DFT results

Formula	Case	Theory	Result
orthorhombic dicalcium germanide	(100)-oriented surface, Ca-terminated, with Ca and 2 Ge beneath	r2SCAN	outer atoms move out from slab middle (Ca) -0.36 Å
MgCu2-type Al2Sr	(110)-oriented surface, terminated by half a plane of Al, with SrAl beneath	r2SCAN	outer atoms move out from slab middle (Al) -0.32 Å